* Ti₂MoCu in P4/mmm, #123: PBE total magnetic moment per atom 0.0 Bohr magnetons per atom